GaN(0001) surface with OH on 75 % of the outermost Ga atoms and H2O on the remaining 25 %, recoil ejection of Ga(OH) from the surface, T = 0 K, supercell area 1.05 nm², outward normal recoil of the whole Ga(OH) species, with its Ga atom 2.34 Å deeper than the topmost atom and 3 Ga–N bonds to the surface by r2SCAN molecular dynamics (remark: not checked against measurements) -> outward translational energy of desorbed Ga(OH) (estimated, 11.01 eV recoil) 0.26 eV, outward translational energy of desorbed Ga(OH) (estimated, 11.35 eV recoil) 0.90 eV, outward translational energy of desorbed Ga(OH) (estimated, 13.05 eV recoil) 3.03 eV